Calculated properties

Within PBEsol, the (110) face of IrCo₂Ag (Pmmm, no. 47) (4.3 Å thick) is found to have a nearest-neighbor distance averaged over all atoms of 2.488 Å, a geometric slab thickness excluding atomic radii of 2.466 Å and a shortest interatomic contact of 2.402 Å.